First-principles data

Formula	Symmetry	Case	Functional	Ionization energy [eV]
CsLaTe2	R3m	(11-20) surface, 9.3 Å film	DFT-PBEsol	4.30
K$_2$TlPO$_4$	No. 44	(100) facet, 5.7 Å film	HISS	4.63
CsAgSe$_4$	No. 19	(001) facet, 13.9 Å film	DFT-PBEsol	3.99
MgPbSnSe$_3$	No. 156	(11$\bar{2}$0) facet, 4.1 Å film	TASK	5.24